Computed values

PbSe (lead monoselenide) (Cmcm, No. 63), sheet, 2L by rev-vdW-DF2 => E_vac − E_CBM 3.56 eV [measured: PbSe (Fm-3m): electron affinity = 4.2 eV]
MgCdZn2S4 (11-20) surface (P3m1, No. 156), 9.8 Å slab by PBE+D3(BJ) => E_vac − E_CBM 3.67 eV
hexagonal trisodium antimonide (0001) surface (P6_3/mmc, No. 194), 4.8 Å slab by DFT-PBEsol => E_vac − E_CBM 2.17 eV [measured: Na3Sb (P63/mmc): electron affinity = 2.1 eV]
InGaN2 (P3m1), (11-20) surface, 10.1 Å film by r2SCAN+rVV10 => E_vac − E_CBM 4.57 eV
GeBi2Te4 (R-3m, No. 166), sheet, 2L by rev-vdW-DF2 => E_vac − E_CBM 4.42 eV
SnBiSbTe4 (R3m), sheet, 2 layers by DFT-r2SCAN (remark: doubtful) => E_vac − E_CBM 4.36 eV
V2TaAsS6 (Cm, No. 8), sheet, 1-layer by PBE+D3(BJ) (remark: doubtful) => E_vac − E_CBM 3.62 eV
PbSnSe2 (1 0 0) surface (P4/nmm, No. 129), 6.5 Å slab by DFT-PBE => E_vac − E_CBM 3.97 eV
GaAl2P3 (P3m1), (11-20) surface, 5.8 Å film by DFT-HSE06 => E_vac − E_CBM 4.95 eV
AlGaAs2 (0 1 0) surface (Cm, No. 8), 7.9 Å slab by DFT (LDA) => E_vac − E_CBM 4.05 eV
InCu3O2 (0001) surface (R-3m, No. 166), 13.1 Å slab by DFT-PBEsol => E_vac − E_CBM 4.03 eV
CdCl2-type nickelous chloride, sheet, 2L by PBE+D2 => E_vac − E_CBM 5.46 eV
HfTiO4 (hafnium titanate) (I-4m2, No. 119), (1 0 0)-oriented surface, 5.8 Å slab by HSEsol => E_vac − E_CBM 3.64 eV
SnGeSe2, sheet by DFT (LDA) (remark: doubtful) => E_vac − E_CBM 3.91 eV
Cs2PtC2 (11-20) surface (P-3m1, No. 164), 5.8 Å slab by DFT-PBE => E_vac − E_CBM 0.68 eV
α-lithium aluminium oxide (11-20) surface (R-3m, No. 166), 5.7 Å slab by HSE06@PBE => E_vac − E_CBM 2.13 eV